rearranged form of amorphous SiO2 with F, one impact of a neutral 50 eV Ar atom, incident at 30° from the normal, on a line that passes 1.24 Å from O 2.6 Å below the top and 1.90 Å from Si 4.0 Å below the top, slab at 0 K; r2SCAN molecular dynamics (remark: the slab is thin for this impact; one trajectory, not a mean; a learned potential made the glass); residual kinetic energy of the retained atoms when the run ends at 193 fs: 10.36 eV; ΔPE at the last time step (193 fs): 8.52 eV; energy dissipated by the damping representing the surrounding solid by the end of the 193 fs run: 4.88 eV
Cl-terminated Si0.5Ge0.5(100)-(2×1) (one Cl per dimer atom), one impact of a neutral 5 eV H atom, normal incidence, impact parameter 0.53 Å to Cl (2.0 Å above the top) and 1.22 Å to Ge (at the top), slab at 0 K; r2SCAN molecular dynamics (remark: one trajectory, not a mean); residual kinetic energy of the retained atoms when the run ends at 87 fs: 0.05 eV; ΔPE at the last time step (87 fs): 0.09 eV; energy dissipated by the damping representing the surrounding solid by the end of the 87 fs run: 0.00 eV
clean m-ZrO2(-111), one impact of a neutral 25 eV Ar atom, normally incident, aim offset 0.1 Å from the highest Zr atom, line passing O (at the top) at 1.71 Å and Zr (0.9 Å below the top) at 0.10 Å, slab 0 K; r2SCAN molecular dynamics (remark: one trajectory, not a mean); residual kinetic energy of the retained atoms when the run ends at 274 fs: 6.48 eV; ΔPE at the last time step (274 fs): 9.15 eV; energy dissipated by the damping representing the surrounding solid by the end of the 274 fs run: 3.93 eV
Si(100)-(2×1):H with one H per dimer Si atom, one impact of a neutral 50 eV Ar atom, incident at 55° from the normal, on a line that passes 1.07 Å from H 1.4 Å above the top and 1.85 Å from Si at the top, slab at 0 K; r2SCAN molecular dynamics (remark: one trajectory, not a mean); residual kinetic energy of the retained atoms when the run ends at 370 fs: 8.93 eV; ΔPE at the last time step (370 fs): 20.21 eV; energy dissipated by the damping representing the surrounding solid by the end of the 370 fs run: 9.95 eV
bare (0001) surface of β-Si3N4 in a reconstructed form, one impact of a neutral 50 eV Ar atom, incident 30° off normal, on a line 0.99 Å from N 1.7 Å below the top and 1.98 Å from Si 1.9 Å below the top, slab at 0 K; r2SCAN molecular dynamics (remark: one trajectory, not a mean); residual kinetic energy of the retained atoms when the run ends at 440 fs: 5.69 eV; ΔPE at the last time step (440 fs): 5.65 eV; energy dissipated by the damping representing the surrounding solid by the end of the 440 fs run: 34.07 eV
clean (110) surface of molybdenum, one impact of a neutral 75 eV Ar atom, at normal incidence, lateral offsets 0.87 Å from Mo at the top and 0.84 Å from Mo 2.1 Å down from the top, surface at 0 K; r2SCAN molecular dynamics (remark: one trajectory, not a mean); residual kinetic energy of the retained atoms when the run ends at 392 fs: 8.76 eV; ΔPE at the last time step (392 fs): 23.24 eV; energy dissipated by the damping representing the surrounding solid by the end of the 392 fs run: 40.58 eV
single layer of MoS2, one impact of a neutral 25 eV Xe atom, incident along the normal, aimed at a point 0.1 Å from the highest Mo atom, on a line that passes 1.77 Å from S at the top and 1.80 Å from S at the top, slab at 0 K; r2SCAN molecular dynamics (remark: one trajectory, not a mean); residual kinetic energy of the retained atoms when the run ends at 700 fs: 6.53 eV; ΔPE at the last time step (700 fs): 7.15 eV; energy dissipated by the damping representing the surrounding solid by the end of the 700 fs run: 5.70 eV
GaN(0001) partially Cl-terminated, 3 Cl to every 4 top-layer Ga, one impact of a neutral 25 eV Ar atom, incidence angle 0° from the normal, aiming point displaced 0.1 Å from the centre of the widest gap between the outermost atoms, closest approach of the incident line 0.89 Å to Ga 0.1 Å down and 0.96 Å to N 0.7 Å down from the top, substrate temperature 0 K; r2SCAN molecular dynamics (remark: one trajectory, not a mean); residual kinetic energy of the retained atoms when the run ends at 312 fs: 7.15 eV; ΔPE at the last time step (312 fs): 10.99 eV; energy dissipated by the damping representing the surrounding solid by the end of the 312 fs run: 4.66 eV